Simulation summary

Compound & Case & Method & Remark & d$_{min}$(Pd–Pd) [Å] & Maximum bond distance r$_{max}$(Pd–Pd) [Å] & Bond length between surface Pd and adsorbate O [Å] \\
\hline
clean Pd(111) & surface Pd atom (bonded to 9 Pd, and to O of the adsorbate; level with the adsorbate-free surface's top heavy atom; one of 6 alike) beside reacted O3 (split into O2 (on Pd) and O (on Pd)), surface coverage 0.95 nm⁻² & r2SCAN+rVV10 & other products may be lower & 2.70 & 2.86 & 1.98 \\